{"formula": "hydroxylated (101) surface of α-cristobalite SiO2, 4.9 OH nm⁻², all single silanols", "case": "reaction O-Zr(NMe2)3* + H2O + H2O → O-Zr(NMe2)2(OH)* + HNMe2 + H2O (co-reactant's ligand exchange; following O-H* + Zr(NMe2)4 → O-Zr(NMe2)3* + HNMe2; the grafted Zr is bonded to one O and one OH of the surface), 1.63 nm² simulation cell", "xc": "RPBE//r2SCAN+rVV10", "remark": "r2SCAN+rVV10 missed its lab check on barriers; a barrierless path may exist", "ΔE‡ (from the adsorbed state) [eV]": 0.30, "ETS relative to separated reactants [eV]": 0.16, "reverse activation energy from the adsorbed products [eV]": 0.64, "overall energy barrier including desorption (largest rise from any state to a later one) [eV]": 0.30}